Calculated properties

AuBa4Rh2Zn (P-6m2), (11-20) slab, 4.5-Å-thick slab; DFT (LDA) (remark: doubtful: it includes the strain energy of another functional's geometry); surface energy 0.80 J/m2
Na2Li2CaBi2 (R-3m), (11-20) surface, 12.3 Å film; DFT (LDA); electron affinity 3.47 eV
Ga2SSeTe (Cc); DFT-PBEsol; volume 26.6 Å³/atom
Cu4Ru4V (I4/mmm); r²SCAN+D3(BJ)-ATM (remark: doubtful: it includes the strain energy of another functional's geometry); energy of mixing from VRu8 and VCu8 in the I4/mmm structure 85.49 meV/atom
TaCoAl5 (P4/mmm); DFT-PBEsol; density of states within about 0.4 eV of the Fermi level 0.483 states/eV per atom
MgSe4Ta2 (Pnnm); DFT-PBEsol; volume 20.1 Å³/atom
F6MnNaRb2 (I4/mmm), (100) slab, 8.8-Å-thick slab; DFT-r2SCAN; ionization energy 5.39 eV
Ca2MgPt2, (100) surface slab, approx. thickness 9 Å, Cd instead of the outermost Ca; HISS; work function 3.76 eV
Ba2NiRh (R3m), neutral Ni antisite on the Rh site (Ni_Rh), 28 atoms/cell; SOGGA; density of states within about 0.4 eV of the Fermi level 0.981 states/eV per atom; net spin moment of the cell 0.031 μB; largest spin moment on one atom 0.001 μB
MoCoGe (Pnma); DFT-PBEsol; density of states within about 0.4 eV of the Fermi level 0.923 states/eV per atom
SrCuSeF (P4/nmm); DFT-r2SCAN; energy of formation -2.27 eV/atom
CsIF6 (R-3), (11-20) surface, 8.1 Å film; HLE16; electron affinity 5.48 eV